* Ir(111)-(2×2)-O (θ = 1/4, fcc sites), C atom (in C2H5; bonded to 2 H and C, and to Ir of the surface) of reacted ZnEt2 (split into C2H5Zn (on Ir) and C2H5 (on Ir)), surface coverage 0.98 nm⁻²: PBEsol ΔSCF on r2SCAN+rVV10 geometries (remark: its lab check passed, but had no case like this; other products may be lower) C 1s core-level binding energy relative to EF (calibrated against one experimental peak) 282.89 eV
* clean Co(0001) surface, C atom (in C5H5; bonded to H and 2 C, and to Co of the surface; one of 5 alike) of reacted MgCp2 (split into C5H5Mg (on Co) and C5H5 (on Co)), surface coverage 1.19 nm⁻²: r2SCAN ΔSCF on r2SCAN+rVV10 geometries (remark: its lab check passed, but had no case like this; other products may be lower) C 1s core-level binding energy relative to EF (calibrated against one experimental peak) 283.95 eV
* clean AlN(10-10) slab, C atom (bonded to O, and to Al of the surface) of intact adsorbed CO, surface coverage 1.08 nm⁻²: r2SCAN ΔSCF on r2SCAN+rVV10 geometries (remark: its lab check passed, but had no case like this; less sure, as electrons probably drifted into a level that the hole pulls down) C 1s binding energy (referenced to the vacuum level of the adsorbate-free surface, calibrated to one measured line) 292.88 eV
* gaseous methoxo(methyl)bis(methylcyclopentadienyl)zirconium (Zr(MeCp)2Me(OMe)), C atom (bonded to 3 H and Zr), isolated molecule: RPBE ΔSCF on r2SCAN+rVV10 geometries (remark: its lab check passed, but lacked some of these elements) C 1s BE (vs. E_vac, one-point calibration to experiment) 288.11 eV, carbon 1s core-electron binding energy shift (ΔCEBE) from C bonded to 4 H in gaseous CH4 -2.73 eV